DFT results

When HfNbTi2Si4 (No. 47) (under 5 GPa) is calculated with r²SCAN, the lattice constant a is 3.611 Å, the lattice constant b is 4.407 Å, the lattice constant c is 7.539 Å, the density is 6.635 g/cm³, the mean distance to the nearest neighbour is 2.584 Å and the shortest distance from Si to its first shell of neighbours is 2.550 Å.
When Fe5Co3 (No. 12) (-2.4% (001) biaxial strain) is calculated with GGA-PBEsol (remark: doubtful), the energy relative to the unstrained cell is 17.44 meV/atom.